| compound | symmetry | system | functional | remark | result |
|---|---|---|---|---|---|
| SnHf₂SiO₈ | Imm2 | - | PBEsol | - | configurational energy (Immm ordering taken as zero) 24.38 meV atom⁻¹ |
| Sn₂GeSe₆ | P3̄1m | - | PBEsol+D3 | - | mh* (harmonic average over directions) 0.382 m_e |
| BaYMn₂O₅ | P4/mmm | - | PET-OMat-S (machine-learned potential) | not the ground state | C44 42.47 GPa; ν (Hill average) 0.282; longitudinal wave velocity of the polycrystalline aggregate 5.853 km/s; transverse acoustic velocity vT in polycrystalline form 3.224 km/s; θD from elastic constants 446.8 K |
| RuFe₃Sn₄ | R3 | - | LDA | - | total DOS at the Fermi energy 0.869 states/eV per atom; spin polarization near EF -78.90 %; maximum site-projected spin moment 1.421 μ_B |
| fluorite-type PtSn₂ | - | - | PBE | - | density of states N(E) averaged over approximately EF ± 0.2 eV 0.373 states/eV per atom; avg. Fermi velocity vF 8.687 10⁵ m/s |
| NaSb | F-43m | - | AM05 | - | density of states N(E) averaged over approximately EF ± 0.2 eV 1.966 states/eV per atom; avg. Fermi velocity vF 3.009 10⁵ m/s |
| AlBN2 | Cm | -1% biaxial strain in the (001) plane | PBE | - | static dielectric constant ε0 10.6 |
| WTi₂SnS₈ | C2/m | under uniaxial strain of +2% in the [001] direction | PET-MAD-S 1.6 (machine-learned potential) | - | strain energy 1.140 meV atom⁻¹; uniaxial tensile stress (negative in compression) 0.877 GPa |
| Ba₂HfZrO₆ | P4/mmm | (110) plane strained biaxially by -2.4%, remaining dimensions unchanged | HSE06@PBE | - | calculated bandgap 5.19 eV |
| MgCu2SnS4 | I-4 | -0.75% uniaxial strain along [001] | CHGNet 0.3.0 (machine-learned potential) | - | mean atomic volume 20.9 Å³/atom |
| TaSi₂C₃ | P3m1 | - | LDA | doubtful: it includes the strain energy of another functional's geometry | ΔEf -0.07 eV per atom |
| Pr₃CoNi | Pnnm | - | PBE | - | mean atomic volume 25.2 Å³/atom |